First-principles data

We ran r2SCAN on an O atom (bonded to 2 Ga and 1 Zn; to 1 In, 2 Ga and 1 Zn without the defect; 3.51 Å from the defect) at interstitial H (charge -1; as a hydroxyl; nearest metals Ga at 2.5 Å, Zn at 2.5 Å, Ga at 2.5 Å, Ga at 2.5 Å and Ga at 2.7 Å) in amorphous mixed oxide of indium, gallium and zinc in the atomic proportions 1:4:1 (remark: such values missed their lab check; a learned potential made the glass; metals trap two of the electrons, and in HSE06 such forms are almost never as stable as charge +1; includes a lasting rearrangement of the glass) and found that its ¹⁷O quadrupole coupling constant (C_Q) is 4.63 MHz and its EFG asymmetry parameter η is 0.47.
We ran HSE06 on r2SCAN geometries on an O atom (bonded to 1 In and 3 Zn; 3.82 Å from the defect) at an O vacancy (charge +2; the missing O was bonded to 4 Zn; nearest metals Zn at 1.9 Å, Zn at 2.0 Å, Zn at 2.1 Å, Zn at 2.9 Å and Zn at 3.3 Å) in amorphous indium zinc oxide with an atomic In:Zn ratio of 1:5 (remark: such values missed their lab check; a learned potential made the glass) and found that its ¹⁷O quadrupole coupling constant (C_Q) is 2.89 MHz.
We ran LAK on r2SCAN geometries on an O atom (bonded to 3 In and 1 Zn; 3.30 Å from the defect) at an O vacancy (charge 0; the missing O was bonded to 3 In; nearest metals In at 2.3 Å, In at 2.3 Å, In at 2.4 Å, In at 2.8 Å and In at 3.2 Å) in amorphous In-Zn oxide (In:Zn = 5:1) (remark: such values missed their lab check; a learned potential made the glass) and found that its ¹⁷O quadrupole coupling constant (C_Q) is -2.64 MHz.
We ran LAK on r2SCAN geometries on an O atom (bonded to 2 In and 2 Ga at 1.85 to 2.44 Å) in amorphous indium gallium oxide with an atomic In:Ga ratio of 3:1 (melt-quench model no. 8, without defects) (remark: such values missed their lab check; a learned potential made the glass) and found that its ¹⁷O quadrupole coupling constant (C_Q) is 2.72 MHz.
When an O atom (bonded to 2 In and 1 Ga; 2.83 Å from the defect) at an O vacancy holding two H (charge 0; as two H on metals; the missing O was bonded to 3 Ga; nearest metals Ga at 1.6 Å, Ga at 2.1 Å, Ga at 2.4 Å, In at 3.3 Å and Ga at 3.4 Å) in amorphous In-Ga oxide (In:Ga = 1:1) is calculated with r2SCAN (remark: such values missed their lab check; a learned potential made the glass; includes a lasting rearrangement of the glass; the sign means little, as η is near 1), the ¹⁷O quadrupole coupling constant (C_Q) is 4.32 MHz and the EFG asymmetry parameter η is 0.93.
When an O atom (bonded to 1 In and 3 Ga at 1.93 to 2.43 Å) in amorphous In-Ga oxide (In:Ga = 1:2) (defect-free, quenched sample 3) is calculated with LAK on r2SCAN geometries (remark: such values missed their lab check; a learned potential made the glass; the sign means little, as η is near 1), the ¹⁷O quadrupole coupling constant (C_Q) is 2.77 MHz.
We ran r2SCAN with semicore states on an O atom (bonded to 1 In, 1 Ga and 2 Zn at 1.85 to 2.17 Å) in amorphous InGaZnO4 (cooled at 3 K/ps) (defect-free, quenched sample 6) (remark: such values missed their lab check; a learned potential made the glass) and found that its ¹⁷O quadrupole coupling constant (C_Q) is 4.48 MHz.
When an O atom (bonded to 4 Zn; 3.63 Å from the defect) at an O vacancy (charge +2; the missing O was bonded to 1 Ga and 3 Zn; nearest metals Zn at 2.5 Å, Zn at 2.7 Å, Zn at 2.8 Å, Zn at 2.9 Å and Ga at 3.0 Å) in amorphous gallium zinc oxide with an atomic Ga:Zn ratio of 1:2 is calculated with r2SCAN (remark: such values missed their lab check; a learned potential made the glass; includes a lasting rearrangement of the glass), the ¹⁷O quadrupole coupling constant (C_Q) is 1.66 MHz and the EFG asymmetry parameter η is 0.63.
When an O atom (bonded to 2 In and 1 Ga at 1.84 to 2.17 Å) (the higher in coupling of 2 such) in amorphous In-Ga-Zn oxide (In:Ga:Zn = 4:1:1) (defect-free, quenched sample 6) is calculated with r2SCAN with semicore states (remark: such values missed their lab check; a learned potential made the glass), the ¹⁷O quadrupole coupling constant (C_Q) is 5.91 MHz.
When an O atom (bonded to 2 In and 1 Ga; 3.25 Å from the defect) at an O vacancy with one H 3.5 Å away (charge -1; as H on metal; the missing O was bonded to 1 In, 1 Ga and 1 Zn; the metals nearest to the vacant site are Zn at 1.7 Å, In at 1.9 Å, In at 2.4 Å, Zn at 3.3 Å and In at 3.4 Å) in amorphous mixed oxide of indium, gallium and zinc in the atomic proportions 2:1:2 is calculated with LAK on r2SCAN geometries (remark: such values missed their lab check; a learned potential made the glass; it may ionize in a larger cell; metals trap two of the electrons, and in HSE06 such forms are almost never as stable as charge +1), the ¹⁷O quadrupole coupling constant (C_Q) is 4.49 MHz.
We ran LAK on r2SCAN geometries on an O atom (bonded to 2 In and 2 Zn at 1.95 to 2.18 Å) in amorphous indium zinc oxide with an atomic In:Zn ratio of 1:3 (melt-quench model no. 7, without defects) (remark: such values missed their lab check; a learned potential made the glass) and found that its ¹⁷O quadrupole coupling constant (C_Q) is 3.44 MHz.
When an O atom (bonded to 1 In and 2 Ga; 2.58 Å from the defect) at an O vacancy (charge 0; the missing O was bonded to 1 In, 1 Ga and 2 Zn; nearest metals Ga at 1.6 Å, In at 1.6 Å, Zn at 2.7 Å, Zn at 2.9 Å and Ga at 3.1 Å) in amorphous In-Ga-Zn oxide (In:Ga:Zn = 1:1:2) is calculated with r2SCAN (remark: such values missed their lab check; a learned potential made the glass), the ¹⁷O quadrupole coupling constant (C_Q) is 6.15 MHz and the EFG asymmetry parameter η is 0.35.
When an O atom (bonded to 4 Ga at 1.86 to 2.34 Å) in am-Ga2O3 (melt-quench model no. 5, without defects) is calculated with LAK on r2SCAN geometries (remark: such values missed their lab check; a learned potential made the glass), the ¹⁷O quadrupole coupling constant (C_Q) is -2.44 MHz.
When an O atom (bonded to 2 Ga and 1 Zn; 3.79 Å from the defect) at an O vacancy (charge +2; the missing O was bonded to 2 In, 1 Ga and 1 Zn; nearest metals Ga at 2.1 Å, In at 2.3 Å, Zn at 2.6 Å, In at 3.1 Å and Zn at 3.3 Å) in amorphous mixed oxide of indium, gallium and zinc in the atomic proportions 1:2:1 is calculated with LAK on r2SCAN geometries (remark: such values missed their lab check; a learned potential made the glass), the ¹⁷O quadrupole coupling constant (C_Q) is 4.67 MHz.
When an O atom (neighbours Ga at 1.91 Å (which has 5 O), In at 2.19 Å (6 O), In at 2.20 Å (5 O), In at 2.23 Å (5 O); 2.5 Å from the defect) at interstitial H (charge -1; as H on metal; nearest metals In at 1.8 Å, In at 2.2 Å, Zn at 2.8 Å, In at 3.2 Å and Ga at 3.4 Å) in amorphous mixed oxide of indium, gallium and zinc in the atomic proportions 3:2:1 is calculated with LAK on r2SCAN geometries (remark: such values missed their lab check; a learned potential made the glass; usually not the lowest form at this charge), the ¹⁷O quadrupole coupling constant (C_Q) is -1.63 MHz and the EFG asymmetry parameter η is 0.42.
When an O atom (bonded to 1 Ga and 2 Zn; 3.35 Å from the defect) at interstitial H (charge +1; as a hydroxyl; nearest metals Ga at 2.4 Å, Zn at 2.5 Å, Ga at 2.6 Å, Ga at 3.0 Å and Ga at 3.1 Å) in amorphous gallium zinc oxide with an atomic Ga:Zn ratio of 2:1 is calculated with r2SCAN (remark: such values missed their lab check; a learned potential made the glass; the sign means little, as η is near 1), the ¹⁷O quadrupole coupling constant (C_Q) is 4.89 MHz and the EFG asymmetry parameter η is 0.97.